First-principles data

formula	space group	system	theory	remark	result	measured
(101) Zr₃Ti₂Ag surface	No. 123	11.9 Å thick layer	DFT (LDA)	-	density of states within about 0.2 eV of the Fermi level 1.198 states/eV per atom	-
(311) L12 Pt₃In surface	-	7.2 Å thick layer	DFT (r2SCAN)	-	surface energy 1.74 J/m2	-
CsYCdBr6	P312	-	DFT (PBEsol)	-	mean electron mass 0.61 m_e	-
Sc₃VRu₄	No. 123	substitutional La on the Sc site (14-fold site), substitution level 1/12	hybrid DFT (HSE06)	doubtful	substitution energy 2.11 eV	-
(112̄0) Co₂Pd₃Ni surface	No. 156	7.9 Å thick layer	DFT (PBEsol)	-	work function 4.77 eV	-
thortveitite-type In₂Ge₂O₇	No. 12	substitutional Be on the In site, substitution level 1/6	hybrid DFT (HSE06)	-	theoretical widest gap near the Fermi level 3.325 eV; theoretical gap between filled and empty levels 0.175 eV; net spin moment of the cell 1 μB; largest spin moment on one atom 0.208 μB	undoped In2Ge2O7 (C2/m): band gap = 4.43 eV
Mg₂NiGa₈	No. 65	substitutional Pb on the Ga site (site 2 of 3), substitution level 1/24	HISS	-	density of states within about 0.4 eV of the Fermi level 0.300 states/eV per atom	-
H₂I₃	No. 43	-	PBEsol+D3(BJ)	doubtful	density of states within about 0.4 eV of the Fermi level 0.601 states/eV per atom	-
(100) MgAg₂SiS₄ surface	No. 121	13.7 Å thick layer	DFT (LDA)	-	ionization energy 6.29 eV	-
Pb₂Sn₂HgS₅	No. 8	-	hybrid DFT (HSE06)	-	volume 26.0 Å³/atom	-
(001) Zn₂ZrF₈ surface	No. 12	12.8 Å thick layer	SCAN+rVV10	doubtful: it includes the strain energy of another functional's geometry	surface energy 0.28 J/m2	-
Sc₆IrAg₅	No. 12	-	hybrid DFT (HSE06)	-	density of states within about 0.4 eV of the Fermi level 0.554 states/eV per atom	-
ZrPt2Si2	P4/nmm	(100) surface, 5.8 Å film	DFT (PBEsol)	-	work function 4.73 eV	-
MgZr₂As₂	No. 127	substitutional W on the Zr site, substitution level 1/12	DFT (LDA)	-	density of states within about 0.4 eV of the Fermi level 0.594 states/eV per atom	-
(101̄0) ZrNbMn₄ surface	No. 164	12.5 Å thick layer	TASK	-	theoretical band gap 0.00 eV	-
Mo₂IrCo	No. 123	substitutional Mn on the Co site, substitution level 1/8	PET-OMat-S (machine-learned potential)	-	substitution energy 0.13 eV	-
ordered Hf₀.₅Ti₀.₅NiCuGa	No. 115	neutral vacant Hf site, supercell of 32 atoms	DFT (PBEsol)	-	density of states within about 0.4 eV of the Fermi level 0.518 states/eV per atom	-
(0001) Fe₂Co₃ surface	No. 166	8.1 Å thick layer	DFT (PBEsol)	doubtful	magnetocrystalline anisotropy per area of the film (positive for an easy axis) 1.005 mJ/m²	-
Ba3Ti2MnO9	P-3m1	neutral O interstitial, 45-atom cell, from the pure elements	vdW-DF-C09	doubtful: it includes the strain energy of another functional's geometry	defect formation energy 1.59 eV	-
NbRhCo4	F-43m	neutral Rh-on-Nb antisite, 24-atom cell, from the pure elements	hybrid DFT (HSE06)	doubtful: it includes the strain energy of another functional's geometry	defect formation energy -0.63 eV	-
TiHf₂C₂N	No. 156	substitutional Se on the C site (next to 3 Hf and 3 Ti), substitution level 1/8	DFT (r2SCAN)	-	lattice constant a 3.258 Å; lattice constant c 7.889 Å; mean distance from the doped site to its 6 nearest neighbours 2.484 Å; change in volume per atom 5.158 %	-
CaNiGa₄	No. 51	neutral Ca self-interstitial, supercell of 24 atoms	hybrid DFT (HSE06)	-	density of states within about 0.4 eV of the Fermi level 0.272 states/eV per atom	-
(101̄0) Nb₂Cu₃Al surface	No. 194	8.5 Å thick layer	PET-OMat-S (machine-learned potential)	-	surface energy 1.95 J/m2	-
Mo₄Co₃	No. 191	-	DFT (r2SCAN)	-	energy of formation 0.13 eV/atom	-